PBE+D3(BJ) predicts that Mo2W2S3Se5 in P3m1, trigonal (+1.6% (0001) biaxial strain) has a volume of 19.3 Å³ per atom.